## F2 adsorbed on Si(100)-(2×1), with one NH2 and one H on each dimer, and every NH2 on the same side of the row, coverage 0.85 per nm², reacted: split into 2 × F (on Si), 1 F-F bond opened
r2SCAN+rVV10 results
vacuum level shift on adsorption: 0.10 eV